## bare W(110), triisobutylaluminium adsorbed on a full inhibitor layer of (dimethylamino)trimethylsilane (bound by SiMe3(NMe2) → SiC5H14N* + ½ H2; 2.0 per nm²), less one molecule per cell,, 1.48 nm² cell
r2SCAN+rVV10 results
d_min(Al_molecule–W_surface): 2.75 angstrom
Al height of the precursor above the pristine layer's top heavy atom: -2.5 angstrom